First-principles data

Q: What does DFT-PBEsol give for YSc₂Hf₃N₆ (C2/m)?
A: The electronic density of states near the Fermi level (within about 0.4 eV) is 0.233 states/eV per atom.